Simulation summary

Heusler Rh₂CuSn [Fm3̄m, no. 225]
functional: PET-OMAD-S (machine-learned potential)
aggregate compressional wave velocity VP: 4.897 km/s
vt (polycrystal): 2.349 km/s
Debye temperature from elastic wave velocities: 323.7 K

cubic ScZrRhCu [F4̄3m, no. 216]
functional: PET-OMAD-S (machine-learned potential)
aggregate compressional wave velocity VP: 4.948 km/s
vt (polycrystal): 2.317 km/s
Debye temperature from elastic wave velocities: 303.5 K

triclinic PdPtTe₁₀ [P1̄, no. 2]
functional: PBEsol
aggregate compressional wave velocity VP: 3.098 km/s
vt (polycrystal): 1.620 km/s
Debye temperature from elastic wave velocities: 177.7 K

tetragonal W₂Mo₂SiGe₇ [I4mm, no. 107]
functional: PBEsol
aggregate compressional wave velocity VP: 6.161 km/s
vt (polycrystal): 3.827 km/s
Debye temperature from elastic wave velocities: 513.0 K